First-principles data

ordered CaAg2Sn0.5Ge1.5 in Amm2, #38 by MS-PBEl => density of states within about 0.4 eV of the Fermi level 0.330 states/eV per atom
Cu2ZnSnO4 in Pmm2, #25, gallium replacing zinc, substitution level 1/4 by r²SCAN+D3(BJ) => density of states within about 0.4 eV of the Fermi level 0.138 states/eV per atom, spin polarisation near the Fermi level -47.47 %, net spin moment of the cell 3.011 μB, largest spin moment on one atom 0.626 μB
Mg6GaSn in P4/mmm by r²SCAN+SOC => density of states within about 0.4 eV of the Fermi level 0.349 states/eV per atom
In2Al4N3P3 in Cm, Se substituting for P (next to 2 Al and 2 In), 8.33% Se by DFT (PBEsol) => density of states within about 0.4 eV of the Fermi level 0.122 states/eV per atom
Ca2RhNi3Sb4 in C222, #21, iron replacing nickel (4-fold site), substitution level 1/9 by DFT (r2SCAN) => density of states within about 0.4 eV of the Fermi level 0.538 states/eV per atom, spin polarisation near the Fermi level -2.05 %, net spin moment of the cell 3.154 μB, largest spin moment on one atom 2.913 μB
Sc5SnBi4 in I4/m, #87 by DFT (PBEsol) => density of states within about 0.4 eV of the Fermi level 0.351 states/eV per atom
RuCoAl in F-43m, #216, neutral ruthenium-on-aluminum antisite defect, supercell size: 24 atoms by DFT (PBEsol) => density of states within about 0.4 eV of the Fermi level 1.015 states/eV per atom, spin polarisation near the Fermi level 0.24 %, net spin moment of the cell 16.33 μB, largest spin moment on one atom 1.618 μB
Ba3Zn2Sn2 in C2/m, #12, cesium replacing barium (8-fold site), substitution level 1/12 by DFT (r2SCAN) => density of states within about 0.4 eV of the Fermi level 0.530 states/eV per atom